Computed values

Task: estimate the ωB97M-V/SMD//B3LYP-D4 result for the aqueous reaction H2O2 + H8OSi4 (SMILES O[SiH]1[SiH2][SiH2][SiH2]1) → H2O + H8O2Si4 (SMILES O[SiH]1O[SiH2][SiH2][SiH2]1) (non-ionized species at 1 mol·L⁻¹ in pure water, solvent not modeled explicitly) (remark: checked against only a few measurements).
Answer: ΔG of reaction (25 °C) -549.3 kJ mol⁻¹ and ΔE_rxn (electronic) -568.9 kJ mol⁻¹

Task: estimate the HSE06 hybrid DFT result for a vacancy of Mg in MgO (space group Fm-3m) (charge +2, spin 2, about D4h symmetry, nucleus: Mg with 6 O at 2.06 to 2.13 Å, 2.13 Å from the atom with the most spin, mean of 4 alike) (remark: HSE06, which gave the structure, may spread the hole too far).
Answer: ²⁵Mg quadrupolar coupling constant C_Q -3.07 MHz, EFG asymmetry parameter η 0.32, N↑ − N↓ in the atom's Voronoi cell -0.009 electrons, s contribution to the site's PAW-sphere spin magnetisation -0.002 electrons, integrated p spin density inside the atomic PAW sphere -0.002 electrons and d contribution to the site's PAW-sphere spin magnetisation -0.001 electrons

Task: estimate the rev-vdW-DF2//r²SCAN+rVV10 result for the reaction Si2H6(g) → SiH3* + SiH3* (dissociative adsorption) at the two atoms of one dimer (bare Si and bare Si) on H-terminated Si0.75Ge0.25(001)-(2×1) apart from the reaction site, pseudomorphically strained to Si (−1.0%) (2.36 nm² supercell) (remark: not checked against measurements; one random arrangement of the alloy).
Answer: adsorption energy before reaction, E(adsorbed) − E(separated) -0.41 eV and energy of reaction, from isolated reactants to product -2.45 eV

Task: estimate the rev-vdW-DF2 result for SiH* → H* + Si* on Si-precovered Rh(211) (20.6 Si atoms/nm²) (supercell area of 1.07 nm²) (remark: the layer has a lower arrangement that the search missed; the barrier may be too high, as the path starts above the reactants' lowest state; counts from the reactant's rearranged layer; the top may be too high, as its layer is in a higher form than the reactant's; a lower path, on which other bonds change too, may exist).
Answer: Si-H separation at the saddle point for the dissociating bond 2.24 Å, abs(ν_imag) at the TS, rigid slab 133 cm⁻¹, Bader charge on the adsorbate in the transition state (net) -0.34 e and ΔE_ZPE‡ for the forward reaction -0.04 eV

Q: What does HSE06-D3(BJ)//r²SCAN+rVV10 give for the reaction S (adatom) + Si (top layer) → S (top layer) + Si (adatom) (incorporation of an adatom) on 2×1-reconstructed clean Si(001) (2.36 nm² supercell) (remark: not checked against measurements)?
A: The incorporation energy (negative if favorable) is 0.63 eV.

Task: estimate the r²SCAN+rVV10 result for tetragonal (P42/nmc) Hf0.5Zr0.5O2 with Al on 12.5% of the cation sites and W on 6.25% of the cation sites (stress-free, one quasi-random Hf13Zr13Al4W2O64 cell) (remark: the tetragonal cell is distorted, and is tetragonal only on average).
Answer: volume per cation 32.97 Å^3

Task: estimate the LAK on r²SCAN geometries result for an O atom (bonded to 3 In; 3.04 Å from the defect) at an O vacancy holding one H (charge +1; as H on metal; the missing O was bonded to 3 In; nearest metals In at 1.9 Å, In at 2.3 Å, In at 2.4 Å, In at 3.4 Å and In at 4.0 Å) in a-In2O3 (remark: such values missed their lab check; a learned potential made the glass).
Answer: NQCC C_Q for ¹⁷O 4.23 MHz

Task: estimate the ωB97M-V/SMD//B3LYP-D4 result for ethylenediamine-assisted hydrolysis of the Si–O bond in Si(OH)2F-OSi(OH)3 (SiO2 cluster model) in aqueous solution (extra explicit waters: 3, etchant: 1 M, mechanism: associative) (remark: this method missed its lab check).
Answer: gas-phase electronic energy term in the Gibbs free energy barrier ΔG‡ at 25 °C -78.1 kJ mol⁻¹, continuum solvation contribution to the Gibbs energy of activation at 25 °C 113.5 kJ mol⁻¹, vibrational zero-point term in the activation Gibbs energy at T = 25 °C -1.8 kJ mol⁻¹, thermal enthalpy correction to ΔG‡ (excluding ZPE) at 25 °C -1.0 kJ mol⁻¹ and activation entropy term −TΔS‡ at 25 °C 4.9 kJ mol⁻¹

Task: estimate the rev-vdW-DF2//r²SCAN+rVV10 result for the reaction MoO2Cl2 → MoOCl2* + O* at a full inhibitor layer of N,N-dimethylaniline (bound by PhNMe2 → C8H10N* + ½ H2; 2.0 per nm²) on bare Mo(110) (1.54 nm² cell) (remark: not checked against measurements).
Answer: adsorbed-product state energy with respect to the isolated reactants -2.16 eV

Q: What does r²SCAN ΔSCF on r²SCAN+rVV10 geometries give for an O atom (bonded to C; 6.2 Å above the adsorbate-free surface's top heavy atom) of intact adsorbed Mo(CO)6 on pristine TiN (100) facet (surface coverage 0.86 nm⁻²) (remark: its lab check passed, but had no case like this; a charge-transfer final state, so the main line may lie higher)?
A: The O 1s BE (vs. E_F, one-point calibration to experiment) is 533.24 eV.

Q: What does ωB97M-V//ωB97X-D3(BJ) give for the gas-phase dissociative ionization e⁻ + Bi(vinyl)3 → Bi(vinyl)2⁺ + C2H3 + 2 e⁻ (remark: not checked against measurements)?
A: The 0 K thermochemical limit for the reaction is 9.39 eV.

Q: What does ωB97M-V//ωB97X-D3(BJ) give for the gas-phase dissociation WO2Br2⁻ → WOBr2 + O⁻ (remark: not checked against measurements; a ground state's spin is unsure)?
A: The ΔE of dissociation at 0 K is 7.78 eV.

Q: What does r²SCAN+rVV10 give for the reaction C2H3O2* + NH3 → AcOH + NH2* at a full inhibitor layer of acetic acid (bound by AcOH + OH* → C2H3O2* + H2O; 3.4 per nm²) on a-SiO2 with a surface OH coverage of 4.1 per nm² (surface cell area 1.45 nm²) (remark: one patch of a glass that a learned potential made; the slab has a lower form)?
A: The N–Si bond length of the newly formed bond in the product is 1.70 Å.

Q: What does CCSD(T)//ωB97X-D3(BJ) give for gaseous SnH3(NHMe) (name: trihydrido(methylamido)tin) (remark: not checked against measurements)?
A: The first vertical ionization energy is 8.76 eV and the adiabatic IE is 8.05 eV.

Task: estimate the DLPNO-CCSD(T)/CBS//B3LYP-D4 plus ωB97M-V/SMD solvation result for nucleophilic attack by F⁻(aq) on the SiON model cluster Si(NH2)3-OSiH3 with rupture of the Si–O bond (extra explicit waters: 3, etchant: 1 M, mechanism: associative) (remark: this method missed its lab check).
Answer: ΔG of the reactant complex vs. separated reactants (25 °C) 39.7 kJ mol⁻¹, free energy of the Si–F bond-forming transition state TS1 relative to the isolated reactants at 25 °C 58.7 kJ mol⁻¹, ΔG of the adduct intermediate with respect to the separate reactants at 25 °C 31.6 kJ mol⁻¹, free energy of the second transition state (Si–O bond breaking) relative to the isolated reactants at 25 °C 73.6 kJ mol⁻¹ and G(product complex) − G(separated reactants) at 25 °C 11.1 kJ mol⁻¹

Q: What does r²SCAN ΔSCF on r²SCAN+rVV10 geometries give for an Al atom (in CH4Al; bonded to H and C, and to 2 O of the surface) of reacted AlMe (turned into CH4Al (with H from the slab, on O)) on hydroxylated α-Al2O3(0001) (15.3 bridging OH/nm²) (surface coverage 0.73 nm⁻²) (remark: its lab check passed, but had no case like this; other products may be lower)?
A: The aluminum 2p3/2 core-electron binding energy shift (ΔCEBE) from the same level in the substrate is -0.05 eV, the Al 2p3/2 XPS shift due to initial-state effects, measured from the substrate's own peak is -0.28 eV and the final-state (screening) contribution to the Al 2p3/2 binding energy shift from the substrate line is 0.23 eV.

Q: What does HSE06 on r²SCAN geometries give for an O atom (bonded to 2 In and 2 Zn; 2.62 Å from the defect) at an O vacancy holding two H (charge +2; as one H on metal and a hydroxyl; the missing O was bonded to 3 In and 1 Zn; nearest metals Zn at 1.9 Å, In at 2.0 Å, In at 2.3 Å, In at 2.9 Å and Zn at 3.7 Å) in amorphous oxide with a metal composition of In:Ga:Zn = 1:1:2 (remark: such values missed their lab check; a learned potential made the glass)?
A: The NQCC C_Q for ¹⁷O is 2.85 MHz.

Task: estimate the transition-state theory on optB88-vdW//r²SCAN+rVV10 result for the reaction Mo(cht)(CO)3 → Mo(cht)(CO)2* + CO* (Mo(cht)(CO)3 = tricarbonyl(cycloheptatriene)molybdenum) at a full inhibitor layer of bis(dimethylamino)dimethylsilane (bound by SiMe2(NMe2)2 → SiC4H12N* + C2H6N*; 1.3 per nm²) on bare tungsten(110) (at a gas pressure of 10 Pa, in a 1.48 nm² simulation cell) (remark: not checked against measurements; a spectator ligand has slipped on or left its metal; from a constrained structure, not a true saddle; the inhibitors move aside, over an unknown barrier; the rate leaves out the wait in a deeper state, so may be far too fast; the top may be a constrained point on the way into the layer; with estimated vibrations).
Answer: decadic logarithm of the reverse reaction rate constant, k in s⁻¹, at 250 °C -19.4

Task: estimate the HISS result for V_Ga in zinc blende gallium monoarsenide (total spin moment of 1 μB in the -2 charge state and 0 μB in the -3 charge state) (remark: such values missed their lab check).
Answer: emission FWHM at 0 K for electron capture in charge state -2 0.18 eV and emission bandwidth at 0 K for hole capture by a center of charge -3 0.11 eV

Q: What does r2SCAN meta-GGA give for a Zn atom (bonded to 4 O; 3.20 Å from the defect) at interstitial H (charge +1; as a hydroxyl; nearest metals Zn at 2.5 Å, In at 2.6 Å, Zn at 2.6 Å, Zn at 2.6 Å and Zn at 2.6 Å) in amorphous In-Zn-O with In:Zn = 1:3 (remark: such values missed their lab check; a learned potential made the glass; the sign means little, as η is near 1)?
A: The ⁶⁷Zn quadrupolar coupling constant C_Q is 16.8 MHz and the EFG asymmetry parameter η is 0.97.

Q: What does transition-state theory on rev-vdW-DF2//r²SCAN+rVV10 give for the reaction [C4H9O3P]H* + Hf(NEtMe)4 → [C4H9O3P]Hf(NEtMe)3* + HNEtMe (Hf(NEtMe)4 = tetrakis(ethylmethylamido)hafnium) at a full inhibitor layer of butylphosphonic acid (bound by BuPO3H2 → PC4H10O3* + ½ H2; 5.4 per nm²), less one molecule per cell, on bare copper(111) (at a gas pressure of 10 Pa, in a 1.48 nm² simulation cell) (remark: not checked against measurements; a chelated product may be lower; a product has no bond to the surface, and might desorb; an unconfirmed saddle; the reference layer relaxed to a lower form; the separated products may be too high; with estimated vibrations)?
A: The log10 of the site-normalized net reaction rate in s⁻¹ at 150 °C, with competing channels neglected is -21.5, the log10 of the site-normalized net reaction rate in s⁻¹ at 250 °C, with competing channels neglected is -18.5 and the log10 of the site-normalized net reaction rate in s⁻¹ at 350 °C, with competing channels neglected is -16.5.

Q: What does r2SCAN meta-GGA give for an O atom (neighbours Ga at 1.83 Å (which has 4 O), Ga at 1.85 Å (4 O), Ga at 2.12 Å (5 O); 3.38 Å from the defect) at an O vacancy holding one H (charge -1; as H on metal; the missing O was bonded to 3 Ga; nearest metals Ga at 1.8 Å, Ga at 1.9 Å, Ga at 2.4 Å, Ga at 3.3 Å and Ga at 3.6 Å) in a-Ga2O3 (remark: not checked against measurements; a learned potential made the glass; metals trap two of the electrons, and in HSE06 such forms are almost never as stable as charge +1; without the cell's charged background, about 0.2 eV higher per unit of positive charge; with the core hole its sign may differ)?
A: The initial-state O 1s core-level binding energy shift relative to the O average in the defect-free film is 0.33 eV and the initial-state chemical shift of the O 1s XPS binding energy from the same atom's defect-free value is 1.05 eV.

Q: What does ωB97M-V//ωB97X-D3(BJ) give for the reaction OsH4(g) → OsH3(g) + H(g) (remark: not checked against measurements)?
A: The BDE(0 K) is 2.93 eV.

Q: What does rev-vdW-DF2//r²SCAN+rVV10 give for the reaction O-H* + Ru(PhEt)(Et-chd) → O-Ru(PhEt)(Et-chd·H)* (Ru(PhEt)(Et-chd) = (1-ethyl-1,4-cyclohexadiene)(ethylbenzene)ruthenium) on a-TiO2 with a surface OH coverage of 4.1 per nm² (surface cell area 1.46 nm²) (remark: r2SCAN+rVV10 missed its lab check on barriers; a higher saddle may lie on the way; a lower path may exist; one patch of a glass that a learned potential made; the saddle covers only part of the step)?
A: The transition-state energy relative to the separated reactants is -0.45 eV.